Computed values

With PBEsol, we obtain for NiO₃Pt(112̄0) [R3̄, #148] (7.7 Å slab) (remark: not the ground state) a γ_surf of 1.4 J m⁻².